First-principles data

C15 LaFe2 by mBEEF -> heat of formation 0.1 eV/atom
Cs2MoCl4IBr (I4mm) by PBEsol+DMFT -> largest screened d-shell local moment in the paramagnetic phase 1.909 Bohr magnetons, maximum short-time (τ = 0) d-shell moment 2.322 Bohr magnetons
Ti4Fe2IrRh (P4/mmm) by r2SCAN -> density of states within about 0.2 eV of the Fermi energy 0.531 states/eV per atom, spin polarization around the Fermi energy 45.39 %, highest spin moment of any atom 1.740 Bohr magnetons
ordered SnS0.4Se0.2Te0.4 (I4mm) by r2SCAN -> cell volume per atom 29 Å^3/atom